Calculated properties

Calculations on C10H10F6IN2P (C2/m) with DFT (LDA) yield an average electron effective mass of 2.49 mₑ.

Calculations on orthorhombic AlInS<sub>2</sub>Se (Cmc2<sub>1</sub>, #36) (+3% (010) biaxial strain, out-of-plane dimension fixed) with LMBJ yield an average electron effective mass of 0.42 mₑ.

With WC, we obtain for triclinic PdZrHfS<sub>6</sub> (P1, #1) (-2% (010) biaxial strain) an average electron effective mass of 0.55 mₑ.

With AM05, we obtain for monoclinic Cu<sub>7</sub>InO<sub>4</sub> (C2/m, #12) an average electron effective mass of 0.19 mₑ.

Calculations on trigonal TaYN<sub>2</sub>O (P3<sub>2</sub>21, #154) with HLE17 yield an average electron effective mass of 0.55 mₑ.

With PBEsol+U, we obtain for tetragonal Sn<sub>2</sub>TiBaO<sub>6</sub> (P4mm, #99) an average electron effective mass of 0.31 mₑ.

Calculations on Pb4CdS4Te (I4/m) (+1% uniaxial strain along [100]) with DFT-PBEsol yield an average electron effective mass of 0.22 mₑ.

With rev-vdW-DF2, we obtain for trigonal TeAsBr (P3m1, #156) (remark: doubtful: two programs disagree under rev-vdW-DF2) an average electron effective mass of 0.22 mₑ.

Calculations on orthorhombic CuAg<sub>2</sub>F<sub>4</sub> (Cmce, #64) with DFT-PBEsol (remark: doubtful) yield an average electron effective mass of 9.12 mₑ.

With HLE16, we obtain for triclinic C<sub>2</sub>H<sub>6</sub>N<sub>10</sub>O<sub>2</sub> (P-1, #2) (under 4.5 GPa pressure) an average electron effective mass of 3.19 mₑ.

With DFT-r2SCAN, we obtain for monoclinic TaLaSrBaO<sub>6</sub> (Cm, #8) (-3% strain applied along the [001] axis) an average electron effective mass of 0.84 mₑ.

With mBJ, we obtain for Mg2LuBiO6 (R3) an average electron effective mass of 0.74 mₑ.